DFT results

PET-OMat-S (machine-learned potential) predicts that the (110) surface of orthorhombic Si₂CGe (Pmn2₁, orthorhombic) (9.2 Å thick layer) has a γ_surf of 1.37 J/m2.
PET-OMAD-S (machine-learned potential) predicts that the (112̄0) surface of 2H-copper scandium oxide (8.1 Å thick layer) has a γ_surf of 1.11 J/m2.
WC gives the (110) surface of Ti (Fm-3m) (14.3 Å film) a γ_surf of 2.22 J/m2. When Ti (P63/mmc) is measured, the mean surface energy is 1.7 J/m².
AM05 gives the (001) surface of Fe4Co (I4/mmm) (7.1 Å film) (remark: doubtful: it includes the strain energy of another functional's geometry) a γ_surf of 3.25 J/m2.
GGA-PBEsol predicts that the (110) surface of tetragonal SnSe₂ (stannic selenide) (I4̄2d, tetragonal) (10.2 Å thick layer) has a γ_surf of 0.51 J/m2.
revTPSS predicts that the (110) surface of chalcopyrite cadmium germanium diarsenide (8.4 Å thick layer) (remark: doubtful: it includes the strain energy of another functional's geometry) has a γ_surf of 0.47 J/m2.
revPBE+D3(BJ) gives the (100) surface of orthorhombic Ga₂BAs₃ (Imm2, orthorhombic) (7.6 Å thick layer) (remark: doubtful: it includes the strain energy of another functional's geometry) a γ_surf of 0.97 J/m2.
LDA gives the (001) surface of monoclinic AuCuAl₂ (P2₁/m, monoclinic) (6.3 Å thick layer) (remark: doubtful: it includes the strain energy of another functional's geometry) a γ_surf of 1.96 J/m2.
PET-MAD-S 1.6 (machine-learned potential) gives the (112̄0) surface of rhombohedral BeZn₃S₃Se (R3m, rhombohedral) (7.5 Å thick layer) a γ_surf of 0.42 J/m2.
GGA-PBE predicts that the (100) surface of tetragonal BaSrHf₂O₆ (I4̄2m, tetragonal) (5.9 Å thick layer) has a γ_surf of 0.96 J/m2.
GGA-PBEsol gives the (001) surface of orthorhombic Zr₂TiN₃ (Immm, orthorhombic) (4.7 Å thick layer) a γ_surf of 3.01 J/m2.
RPBE gives the (001) surface of alpha-plumbous fluoride (Pnma, orthorhombic) (7.8 Å thick layer) (remark: doubtful: it includes the strain energy of another functional's geometry) a γ_surf of 0.07 J/m2.
PET-OMat-S (machine-learned potential) predicts that the (100) surface of CaMnCoP2 (I-4m2) (3.8 Å film) has a γ_surf of 1.40 J/m2.
EAM (force field) gives the (110) surface of tetragonal AlCu (P4/mmm, tetragonal) (7.9 Å thick layer) a γ_surf of 1.43 J/m2.
GGA-PBE predicts that the (001) surface of monoclinic Ag₂Ni₃Sn₂ (C2/m, monoclinic) (5.1 Å thick layer) has a γ_surf of 1.04 J/m2.
SevenNet-l3i5 (machine-learned potential) gives the (112̄0) surface of rhombohedral CuCrS₂ (copper chromium disulfide) (R3m, rhombohedral) (5.2 Å thick layer) a γ_surf of 0.52 J/m2.
GGA-PBE predicts that the (001) surface of monoclinic RuRhO₄ (P2₁/c, monoclinic) (7.7 Å thick layer) has a γ_surf of 1.31 J/m2.
GGA-PBEsol predicts that the (110) surface of orthorhombic Ru₂CoNi (Pmmm, orthorhombic) (8.4 Å thick layer) has a γ_surf of 2.51 J/m2.
PET-OMat-S (machine-learned potential) predicts that the (110) surface of C1b NiMnSb (4.1 Å thick layer) has a γ_surf of 1.18 J/m2.
MACE-MPA-0 (machine-learned potential) gives the (010) surface of orthorhombic FeCoB (Pbcm, orthorhombic) (10.1 Å thick layer) a γ_surf of 3.25 J/m2.
GGA-PBEsol predicts that the (001) surface of monoclinic ZrO2 (P21/c) (10.4 Å film) has a γ_surf of 1.52 J/m2. Experimentally, ZrO2 (monoclinic, P21/c) has a mean surface energy of 1.9 J/m² (surface enthalpy, derived from experimental data).
SevenNet-0 (machine-learned potential) gives the (010) surface of CdV2O6 (C2/m) (7.2 Å film) a γ_surf of 0.45 J/m2.
SevenNet-0 (machine-learned potential) predicts that the (112̄0) surface of 1T-nickel ditelluride (P3̄m1, trigonal) (9.7 Å thick layer) has a γ_surf of 0.40 J/m2.
MACE-MPA-0 (machine-learned potential) gives the (001) surface of simple cubic Ge (Pm-3m) (10.8 Å film) a γ_surf of 0.41 J/m2. Experimentally, Ge (Fd-3m) has a surface energy of 1.06 J/m² ({111} implied).